Calculated properties

DFT (PBEsol) predicts that tetragonal AlNiHf₄ (P4/mcc, #124) has a density of states within about 0.4 eV of the Fermi energy of 1.194 states/eV per atom. HISS predicts that Au substituting for Ti in Ti2ZnN (P63/mmc) (6.25% Au) has a density of states within about 0.4 eV of the Fermi energy of 0.323 states/eV per atom. LAK gives monoclinic Ni₅IrCoMn₂ (Cm, #8) a density of states within about 0.4 eV of the Fermi energy of 0.673 states/eV per atom, a spin polarization around the Fermi energy of -47.12 % and a maximum site-projected spin moment of 3.701 Bohr magnetons. DFT-LDA predicts that Ptᵢ× in orthorhombic PtScGe (Pnma, #62) (periodic cell with 24 atoms) has a density of states within about 0.4 eV of the Fermi energy of 0.388 states/eV per atom. HSE06 hybrid DFT gives Pb_Ge (site 2 of 2) in trigonal Y₂Ge (P31m, #157) (1 out of 9) a density of states within about 0.4 eV of the Fermi energy of 0.873 states/eV per atom. r2SCAN+SOC predicts that Ru_Ti in cubic Al₃Ti (Ru doping level: 25%) has a density of states within about 0.4 eV of the Fermi energy of 0.486 states/eV per atom. DFT (PBEsol) gives Er_Th in cubic ThMg₂ (Fd3̄m, #227) (1 out of 8) (remark: doubtful) a density of states within about 0.4 eV of the Fermi energy of 1.166 states/eV per atom. r2SCAN meta-GGA gives orthorhombic MoV₁₁ (Immm, #71) a density of states within about 0.4 eV of the Fermi energy of 1.483 states/eV per atom. r2SCAN meta-GGA gives tetragonal SnLaMg (P4/nmm, #129) a density of states within about 0.4 eV of the Fermi energy of 0.692 states/eV per atom. r2SCAN+SOC gives Pt_Ag× (next to 3 Ag and 9 Pt) in trigonal AgPt₂ (P3, #143) (periodic cell with 36 atoms) a density of states within about 0.4 eV of the Fermi energy of 0.821 states/eV per atom. DFT (PBEsol) predicts that TaMoAs2 (P-3m1) has a density of states within about 0.4 eV of the Fermi energy of 0.431 states/eV per atom. GFN1-xTB (tight binding) predicts that Cl_S (4-fold site) in trigonal SnNb₆S₈ (P3̄, #147) (1 out of 24) has a density of states within about 0.4 eV of the Fermi energy of 0.817 states/eV per atom. DFT-LDA gives Znᵢ× in tetragonal ZnPt₂CaSi (P4/nmm, #129) (periodic cell with 30 atoms) a density of states within about 0.4 eV of the Fermi energy of 0.412 states/eV per atom. r2SCAN-L predicts that NbSnTe2SSe (Pm) has a density of states within about 0.4 eV of the Fermi energy of 0.355 states/eV per atom. HSE06 hybrid DFT predicts that W substituting for Al in MnAl (Pm-3m) (25% W) (remark: doubtful: the run may have ended in a false, metastable or unconverged electronic or spin state) has a density of states within about 0.4 eV of the Fermi energy of 0.397 states/eV per atom, a spin polarization around the Fermi energy of -62.36 %, a total spin magnetic moment of the cell of 5.001 Bohr magnetons and a maximum site-projected spin moment of 1.570 Bohr magnetons. DFT-LDA gives hexagonal Sc₅Si₃ (P6₃/mcm, #193) a density of states within about 0.4 eV of the Fermi energy of 0.730 states/eV per atom. r2SCAN+D3(BJ) predicts that AuIn2 (Fm-3m) (remark: doubtful) has a density of states within about 0.4 eV of the Fermi energy of 0.294 states/eV per atom. HISS predicts that Cl_Te (site 1 of 6) in trigonal Mo₃TiSe₂Te₆ (P3m1, #156) (1 out of 18) (remark: doubtful: a missing or small moment may come from starting with too little spin, or none) has a density of states within about 0.4 eV of the Fermi energy of 0.262 states/eV per atom. HISS gives rhombohedral ZnTi₃C (R3̄m, #166) a density of states within about 0.4 eV of the Fermi energy of 0.407 states/eV per atom. SG4 predicts that Zn_Y× in tetragonal Zn₇AuY₂ (P4̄m2, #115) (periodic cell with 30 atoms) has a density of states within about 0.4 eV of the Fermi energy of 0.488 states/eV per atom. BEEF-vdW predicts that Ba3Hg10In (C2/m) has a density of states within about 0.4 eV of the Fermi energy of 0.519 states/eV per atom. r2SCAN meta-GGA predicts that tetragonal In₅NiMg (P4/mmm, #123) has a density of states within about 0.4 eV of the Fermi energy of 0.402 states/eV per atom. HSE06+D3(BJ) predicts that monoclinic Ta₂CSe₂ (C2/m, #12) has a density of states within about 0.4 eV of the Fermi energy of 0.164 states/eV per atom. DFT (PBEsol) predicts that tetragonal AuCaBa₂ (P4mm, #99) has a density of states within about 0.4 eV of the Fermi energy of 1.025 states/eV per atom.